First-principles data

r²SCAN+rVV10 predicts that one Ar atom in fluorosilicate glass (SiOF) with 7% F (modelled as Si36F8O68) (at one cell's bottleneck, centred 2.44 Å from the nearest atom of the undisturbed glass, closest contact Ar to F 2.76 Å, at the transition state) (remark: the glass is a bond-switching model) has an Ar Bader charge of 0.00 e, a maximum displacement d_max of any glass atom of 0.33 Å and a glass strain energy of 0.16 eV.
r²SCAN+rVV10 predicts that one Ar atom in organosilicate glass (SiCOH) with CH3/Si = 1 (Si22C22O33H66 model) (at the transition state in the bottleneck of one simulation cell, centered 2.17 Å from the nearest atom of the unperturbed glass, shortest contact Ar···H 2.64 Å) (remark: the glass is a bond-switching model) has an Ar Bader charge of -0.01 e, a maximum displacement d_max of any glass atom of 1.12 Å and a glass strain energy of 0.28 eV.
r²SCAN+rVV10 predicts that one Ar atom in a-SiOₓ (x = 1.75, Si40O70 model) (at rest in the lowest-energy site of one cell, centered 3.44 Å from the nearest atom of the pristine glass, shortest contact Ar–O 3.44 Å) (remark: the glass is a bond-switching model) has an Ar Bader charge of 0.00 e, a maximum displacement d_max of any glass atom of 0.01 Å and a glass strain energy of 0.00 eV.
r²SCAN+rVV10 predicts that one Ar atom in amorphous C96H54 (a-C:H, [H] = 36 at.%) (at rest in the lowest-energy site of one cell, centered 2.88 Å from the nearest atom of the pristine glass, shortest contact Ar–H 2.89 Å) (remark: the glass is a bond-switching model) has an Ar Bader charge of -0.01 e, a maximum displacement d_max of any glass atom of 0.01 Å and a glass strain energy of 0.00 eV.
r²SCAN+rVV10 predicts that one Ar atom in SiN:H (amorphous, H content 20 at.%, model Si44N62H26) (at the saddle point, passing through a ring of 6 Si and 6 N at one cell's bottleneck, centered 1.03 Å from the nearest atom of the glass before gas insertion, closest approach Ar to H 2.16 Å) (remark: the glass is a bond-switching model) has an Ar Bader charge of -0.05 e, a maximum displacement d_max of any glass atom of 1.53 Å and a glass strain energy of 1.78 eV.
r²SCAN+rVV10 predicts that one Ar atom in amorphous Si3N4 network (saddle point at one simulation cell's bottleneck, ring of 6 Si + 6 N, centred 1.08 Å from the closest atom of the pristine glass, closest contact Ar···Si 2.13 Å) (remark: a learned potential made the glass; bonds of the glass change) has an Ar Bader charge of -0.11 e, a maximum displacement d_max of any glass atom of 1.62 Å, a glass strain energy of 4.58 eV and a locked-in strain energy following removal of the guest species of 0.96 eV.
r²SCAN+rVV10 gives one Ar atom in amorphous GeS2 network (at the transition state in the bottleneck of one simulation cell, centered 2.48 Å from the nearest atom of the unperturbed glass, shortest contact Ar···S 3.02 Å) (remark: a learned potential made the glass; the top is approximate, as no saddle converged) an Ar Bader charge of -0.03 e, a maximum displacement d_max of any glass atom of 0.65 Å and a glass strain energy of 0.37 eV.
r²SCAN (VASP) predicts that Ar interstitial at the (111) intrinsic stacking fault in germanium (Ge) (space group Fd-3m) (defect charge of 0) has a QTAIM charge of Ar at the energetically most favorable site in the fault of -0.2 e, a minimum Ar–Ge separation for the most stable site within the fault of 2.781 Å, a net atomic charge of Ar from Bader analysis, far from the fault of -0.2 e, a distance from Ar to its nearest Ge neighbor in the bulk-like region far from the fault of 2.660 Å and a defect relaxation volume away from the fault, in the bulk-like region of 29.8 Å^3.
r²SCAN+rVV10 gives one Ar atom in amorphous Si40O40N18C10H14 cell representing SiOCN with 11 at.% H (at one cell's bottleneck, in a ring of 11 Si, 2 C, 2 N and 7 O atoms, centred 2.28 Å from the nearest atom of the undisturbed glass, closest contact Ar to H 2.42 Å, at the transition state) (remark: the glass is a bond-switching model) an Ar Bader charge of 0.00 e, a maximum displacement d_max of any glass atom of 0.20 Å and a glass strain energy of 0.10 eV.